Computed values

FeNi3 (Cmmm, orthorhombic) by r²SCAN -> modulus of rigidity (G) 96 GPa, elastic modulus (E) 250 GPa
CsSnP3 (R-3m, rhombohedral) by HSE06 -> theoretical band gap 1.92 eV